According to LAK on r2SCAN geometries, germanium (space group Fd-3m) substitutionally doped with phosphorus to 3.4×10²⁰ atoms/cm³ (0.781 atomic percent) (neutral dopants in a periodic supercell, undoped r2SCAN lattice parameters, without SOC, CBM taken at L) (remark: not checked against measurements; the sampled k-points may miss some valleys) has a penetration of the Fermi level into the conduction band of the impurity-free host with as many electrons in a uniform positive background of 0.271 eV. According to LAK on r2SCAN geometries, heavily Sb-doped Si3Ge (P-4m2) with 2.08% substitution on the Ge sublattice (2.5×10²⁰ cm⁻³) (periodically doped ordered alloy, neutral impurities, r2SCAN cell parameters from before doping, excluding SOC) (remark: not checked against measurements; the sampled k-points may miss some valleys) has an EF relative to the CB edge of 0.229 eV. According to DFT-r2SCAN, ZnO (P63mc) with Ti on 6.25% of the Zn sites (2.6×10²¹ cm⁻³) (periodic array of neutral dopants, at the undoped r2SCAN lattice, no spin-orbit coupling) (remark: not checked against measurements) has a penetration of the Fermi level into the conduction band of the impurity-free host with as many electrons in a uniform positive background of 1.785 eV. At the TASK on r2SCAN geometries level, InAs (space group F-43m) doped with 2.8×10²⁰ cm⁻³ S occupying 1.56% of the As sublattice (neutral dopants in a periodic supercell, lattice constants fixed at the undoped r2SCAN+rVV10 values, without SOC) (remark: not checked against measurements) shows an EF − EC (rigid-band approximation, undoped host at the same electron concentration) of 1.131 eV and a DOS(EF) of the pristine host under equivalent rigid-band electron doping of 1.2e+21 per eV per cm³. According to HSE06 on r2SCAN geometries, InP (space group F-43m) doped with 7.3×10²⁰ cm⁻³ S occupying 3.7% of the P sublattice (neutral dopants in a periodic supercell, lattice constants fixed at the undoped r2SCAN+rVV10 values, without SOC) (remark: not checked against measurements; the Fermi level is uncertain; the sampled k-points may miss some valleys) has an EF relative to the CB edge of 1.108 eV. According to DFT-r2SCAN, SiGe (space group F-43m) doped with 8.7×10²⁰ cm⁻³ Sb occupying 3.7% of the Si sublattice (periodically doped ordered alloy, neutral impurities, r2SCAN cell parameters from before doping, excluding SOC) (remark: not checked against measurements) has a penetration of the Fermi level into the conduction band of the impurity-free host with as many electrons in a uniform positive background of 0.260 eV. According to DFT-r2SCAN, W-doped InGaZnO4 (R3m, 25% of In sites substituted, 3.1×10²¹ cm⁻³) (non-SOC calculation, crystal with distinct Ga and Zn layers, ordered array of charge-neutral dopants, undoped lattice constants from r2SCAN) (remark: not checked against measurements; dopant states pin the Fermi level, so the carrier count is an estimate) has an EF relative to the CB edge of 0.910 eV. At the LAK on r2SCAN geometries level, As-doped 3C-SiC (F-43m) with 3.7% of the Si sites substituted (1.8×10²¹ cm⁻³) (periodic dopants in charge state q = 0, undoped lattice parameters from r2SCAN, w/o SOC) (remark: not checked against measurements) shows a penetration of the Fermi level into the conduction band of the impurity-free host with as many electrons in a uniform positive background of 0.699 eV.